Simulation summary

orthorhombic VPd (Pmma), under uniaxial strain of +0.75% in the [100] direction
functional: DFT-HSE06
remark: without LO-TO splitting
top zone-centre optical mode: 231 1/cm